Compound; Symmetry; System; Theory; ρλ perpendicular to the c-axis [10⁻¹⁶ Ω m²]; Product of resistivity and electron mean free path along the c direction [10⁻¹⁶ Ω m²]
W; Im-3m; -1% biaxial strain in the (111) plane; PBE; 7.706; 7.771